First-principles data

- AsHf$_{2}$Rh$_{5}$ (Pbam, no. 55): DFT-r2SCAN optical reflectivity R at 450 nm 52 %, optical reflectivity R at 550 nm 54 %, optical reflectivity R at 633 nm 54 %, optical reflectivity R at 650 nm 54 %
- HfRhIrAl (F-43m): DFT-r2SCAN optical reflectivity R at 450 nm 32 %, optical reflectivity R at 550 nm 46 %, optical reflectivity R at 633 nm 49 %, optical reflectivity R at 650 nm 48 %
- Cu$_{2}$MgPd$_{5}$ (I4/mmm, no. 139): DFT-r2SCAN optical reflectivity R at 450 nm 54 %, optical reflectivity R at 550 nm 60 %, optical reflectivity R at 633 nm 64 %, optical reflectivity R at 650 nm 65 %
- Cr$_{2}$FeMn (F-43m, no. 216): DFT-r2SCAN optical reflectivity R at 450 nm 56 %, optical reflectivity R at 550 nm 53 %, optical reflectivity R at 633 nm 51 %, optical reflectivity R at 650 nm 51 %
- BaRh$_{2}$Zn$_{3}$ (Cmcm, no. 63): DFT-r2SCAN optical reflectivity R at 450 nm 49 %, optical reflectivity R at 550 nm 58 %, optical reflectivity R at 633 nm 60 %, optical reflectivity R at 650 nm 60 %
- La$_{3}$PtTe$_{2}$ (I4/mmm, no. 139): r2SCAN+rVV10 optical reflectivity R at 450 nm 29 %, optical reflectivity R at 550 nm 22 %, optical reflectivity R at 633 nm 23 %, optical reflectivity R at 650 nm 23 %
- Rh$_{6}$SiY$_{2}$ (Fm-3m, no. 225): DFT-r2SCAN optical reflectivity R at 450 nm 57 %, optical reflectivity R at 550 nm 62 %, optical reflectivity R at 633 nm 57 %, optical reflectivity R at 650 nm 55 %
- CInTiV (P-6m2, no. 187): DFT-r2SCAN optical reflectivity R at 450 nm 49 %, optical reflectivity R at 550 nm 51 %, optical reflectivity R at 633 nm 48 %, optical reflectivity R at 650 nm 49 %
- PrNi2B2C (I4/mmm): DFT-r2SCAN optical reflectivity R at 450 nm 53 %, optical reflectivity R at 550 nm 48 %, optical reflectivity R at 633 nm 46 %, optical reflectivity R at 650 nm 46 %
- Al$_{4}$Au$_{8}$Ca (I4/mmm, no. 139): DFT-r2SCAN optical reflectivity R at 450 nm 64 %, optical reflectivity R at 550 nm 68 %, optical reflectivity R at 633 nm 73 %, optical reflectivity R at 650 nm 75 %
- Al$_{3}$CuHfRh$_{2}$Zr$_{2}$ (Amm2, no. 38): DFT-r2SCAN optical reflectivity R at 450 nm 56 %, optical reflectivity R at 550 nm 58 %, optical reflectivity R at 633 nm 57 %, optical reflectivity R at 650 nm 58 %
- CuZn$_{6}$Zr$_{2}$ (P-3m1, no. 164): DFT-r2SCAN optical reflectivity R at 450 nm 46 %, optical reflectivity R at 550 nm 49 %, optical reflectivity R at 633 nm 56 %, optical reflectivity R at 650 nm 57 %
- AuCu (Pm-3m, no. 221): DFT-r2SCAN optical reflectivity R at 450 nm 54 %, optical reflectivity R at 550 nm 68 %, optical reflectivity R at 633 nm 78 %, optical reflectivity R at 650 nm 81 %
- Mo$_{2}$NiRh (Pmmn, no. 59): DFT-r2SCAN optical reflectivity R at 450 nm 62 %, optical reflectivity R at 550 nm 62 %, optical reflectivity R at 633 nm 61 %, optical reflectivity R at 650 nm 61 %
- SrCu (P63/mmc): r2SCAN+rVV10 optical reflectivity R at 450 nm 44 %, optical reflectivity R at 550 nm 65 %, optical reflectivity R at 633 nm 69 %, optical reflectivity R at 650 nm 70 %
- Co$_{5}$Pt$_{4}$ (I4/mmm, no. 139): DFT-r2SCAN optical reflectivity R at 450 nm 65 %, optical reflectivity R at 550 nm 66 %, optical reflectivity R at 633 nm 67 %, optical reflectivity R at 650 nm 68 %
- TbPdSn (Pnma): DFT-r2SCAN optical reflectivity R at 450 nm 38 %, optical reflectivity R at 550 nm 42 %, optical reflectivity R at 633 nm 48 %, optical reflectivity R at 650 nm 49 %
- LaY4Mg (P4/mmm): DFT-r2SCAN optical reflectivity R at 450 nm 56 %, optical reflectivity R at 550 nm 54 %, optical reflectivity R at 633 nm 54 %, optical reflectivity R at 650 nm 54 %
- Ag$_{2}$BaIn (P6$_{3}$/mmc, no. 194): DFT-r2SCAN optical reflectivity R at 450 nm 42 %, optical reflectivity R at 550 nm 64 %, optical reflectivity R at 633 nm 59 %, optical reflectivity R at 650 nm 57 %
- GeNi$_{2}$P (Pbcm, no. 57): DFT-r2SCAN optical reflectivity R at 450 nm 46 %, optical reflectivity R at 550 nm 58 %, optical reflectivity R at 633 nm 61 %, optical reflectivity R at 650 nm 62 %
- Al$_{3}$MgRh (Pnma, no. 62): DFT-r2SCAN optical reflectivity R at 450 nm 62 %, optical reflectivity R at 550 nm 64 %, optical reflectivity R at 633 nm 67 %, optical reflectivity R at 650 nm 67 %
- AsN$_{2}$U$_{2}$ (P-3m1, no. 164): DFT-r2SCAN optical reflectivity R at 450 nm 41 %, optical reflectivity R at 550 nm 43 %, optical reflectivity R at 633 nm 45 %, optical reflectivity R at 650 nm 45 %
- C$_{3}$Pt$_{2}$Ti$_{5}$ (R-3m, no. 166): DFT-r2SCAN optical reflectivity R at 450 nm 46 %, optical reflectivity R at 550 nm 49 %, optical reflectivity R at 633 nm 52 %, optical reflectivity R at 650 nm 52 %
- Ga$_{2}$Ni$_{5}$Ti (I4/mmm, no. 139): DFT-r2SCAN optical reflectivity R at 450 nm 60 %, optical reflectivity R at 550 nm 61 %, optical reflectivity R at 633 nm 63 %, optical reflectivity R at 650 nm 63 %